Within r2SCAN+rVV10, cubic La3Cu3Bi4 intermetallic in I-43d is found to have a highest mode slope of 4.6 cm-1/GPa, a highest mode Gruneisen parameter of 2.00, a least Gruneisen parameter of modes from 50 cm-1 of 1.1 and a bulk modulus of 70 GPa.